{"formula": "Sn2AsTe", "sg": "P-3m1", "xc": "r2SCAN+rVV10", "average volume per atom [Å^3/atom]": 27.2}
{"formula": "NaPb2NpO6", "sg": "P21/c", "xc": "DFT (r2SCAN)", "average volume per atom [Å^3/atom]": 15.7}